3C-SiC, gold incorporated on the silicon sublattice, charge state 0, 3 unpaired spins, defect concentration 1e20 cm⁻³
functional: HSE06 (partly with r2SCAN force constants) + T-matrix and Boltzmann transport
remark: the same calculation in r2SCAN missed its lab check; leaves out scattering by the defect's spin or reorientation; from a small supercell, whose images affect the defect strongly
average defect scattering rate of 2 THz phonons from the force-constant difference alone: 0.076 ns⁻¹
average defect scattering rate of 3 THz phonons from the force-constant difference alone: 0.44 ns⁻¹
average defect scattering rate of 4 THz phonons from the force-constant difference alone: 1.8 ns⁻¹
average defect scattering rate of 6 THz phonons from the force-constant difference alone: 30 ns⁻¹
average defect scattering rate of 8 THz phonons from the force-constant difference alone: 140 ns⁻¹
average defect scattering rate of 12 THz phonons from the force-constant difference alone: 82 ns⁻¹